Formula & Symmetry & Method & Formation energy [eV/atom] \\
\hline
TaNbC2 & P4/nmm & DFT (r2SCAN) & -0.7 \\
YGG (Y$_3$Ga$_5$O$_{12}$) & - & hybrid DFT (HSE06) & -2.7 \\
Ti$_3$AgAu$_2$Al$_3$ & Cmcm & DFT (r2SCAN) & -0.2 \\
Na$_2$CdSiO$_4$ & Pc & DFT (r2SCAN) & -2.2 \\
Ti$_5$AlGeSi$_8$ & Amm2 & DFT (r2SCAN) & -0.5 \\
Nb$_4$Mo$_3$Ge & Im$\bar{3}$m & DFT (r2SCAN) & -0.2 \\
RbAgTe & Pmma & DFT (r2SCAN) & -0.7 \\
GdTiNbO6 & Pna21 & DFT (r2SCAN) & -3.4 \\